Simulation summary

Crystal, Symmetry, Method, Position of the highest-frequency N-14 NQR line [MHz]
LiGaGe₂N₄, "I-4, No. 82", r2SCAN+rVV10, 2.353
LiZnSiPN₄, "I-4, No. 82", r2SCAN+rVV10, 2.036
α-LiSiON, -, r2SCAN+rVV10, 1.317